Calculated properties

## Al1 Ga5 N5 P1 in P3m1, trigonal, +4.5% biaxial strain in (0001), no Poisson relaxation
PBE results
density of states N(E) averaged over approximately EF ± 0.4 eV: 0.043 states/eV per atom
ΔE vs. the undeformed cell: 51.38 meV/atom
direction-averaged in-plane stress σip (positive for tension): 12.84 GPa

## Mo1 N6 Nb5 in P-6m2, hexagonal, -3% biaxial strain in (0001), no Poisson relaxation
LDA results
density of states N(E) averaged over approximately EF ± 0.4 eV: 0.256 states/eV per atom
ΔE vs. the undeformed cell: 55.44 meV/atom
direction-averaged in-plane stress σip (positive for tension): -30.64 GPa